DFT results

Formula; Case; Functional; Remark; Result
centrosymmetric tetragonal P42/nmc HfO2 with S on 3.12% of the anion positions; stress-free, Hf32O62S2 cell; r²SCAN+rVV10; the tetragonal cell is distorted, and is tetragonal only on average; volume per cation 33.95 Å³
bare m-ZrO2(-111) surface; reaction Zr* + 2 Zn(CH3)2(g) → [2 Zn in Zr's place]* + Zr(CH3)4(g) at a top Zr atom (originally bonded to 6 O), 1.33 nm² cell; ωB97M-V//r²SCAN+rVV10; not checked against measurements; conversion energy ΔE_conv 5.04 eV
bond scission of adsorbed NHN that gives NH* and N* on iridium (100); -; optB88-vdW//rev-vdW-DF2; the same calculation in rev-vdW-DF2 missed its lab check; barrier height from the adsorbed reactant to the transition state 0.47 eV
alpha-alumina; phosphorus interstitial (P_{i}), charge -1; r²SCAN; -; "distance between P and its nearest O neighbour 1.63 Å; P–O stretching force constant for the nearest O atom 27.7 eV/Å²; distance between P and its nearest Al neighbour 2.10 Å; P–Al stretching force constant for the nearest Al atom 20.7 eV/Å²; interatomic distance r(P–Al) to the 2nd through 3rd closest Al atoms 2.21 Å; P–Al stretching force constant for the 2nd to 3rd nearest Al atoms 12.3 eV/Å²"